Simulation summary

| Formula | Case | Method | Remark | Result |
|---|---|---|---|---|
| CuAu-ordered AlGaAs2 | Al-site Be, alloy with ordered site occupancies | HSE06 + a hydrogenic model with r²SCAN's band mass | not checked against measurements | (0/−) level relative to the valence band maximum 0.04 eV; (0/−) level's depth below the conduction band minimum 1.81 eV |
| amorphous phase of In-Ga-Zn-O with 3:1:1 cation stoichiometry | O atom (bonded to 2 In, 1 Ga and 1 Zn; 3.84 Å from the defect) at an O vacancy holding one H (charge +1; as H on metal; the missing O was bonded to 2 In and 1 Zn; nearest metals In at 1.9 Å, In at 2.2 Å, Zn at 3.0 Å, Ga at 3.2 Å and In at 3.7 Å) | r2SCAN | not checked against measurements; a learned potential made the glass; includes a lasting rearrangement of the glass; without the cell's charged background, about 0.2 eV higher per unit of positive charge; with the core hole its sign may differ | initial-state O 1s core-level shift (CLS) from the mean O binding energy in the defect-free film 0.53 eV; initial-state ΔBE(O 1s) vs. the same atom without the defect 0.23 eV |
| Mo(110), with half a layer of O in threefold hollows (2×1) | surface Mo atom (bonded to O and 10 Mo, and to O of the adsorbate; 1.1 Å below the adsorbate-free surface's top heavy atom) beside intact adsorbed H2O2, coverage 0.89 per nm² | r²SCAN+rVV10 | at best metastable, as a reacted form is lower | Mo-O bond distance 2.10 angstrom; smallest bond length d(Mo–Mo) 2.59 angstrom; maximum bond distance r_max(Mo–Mo) 3.24 angstrom; bond length between surface Mo and adsorbate O 2.37 angstrom |
| amorphous phase of In-Ga-Zn-O with 2:1:2 cation stoichiometry | O atom (bonded to 3 In; 3.43 Å from the defect) at an O vacancy (charge 0; the missing O was bonded to 1 In, 1 Ga and 1 Zn; nearest metals Ga at 1.5 Å, Zn at 1.6 Å, In at 2.2 Å, Zn at 3.3 Å and Zn at 3.4 Å) | LAK on r²SCAN geometries | such values missed their lab check; a learned potential made the glass | nuclear quadrupole coupling constant C_Q of ¹⁷O 2.23 MHz |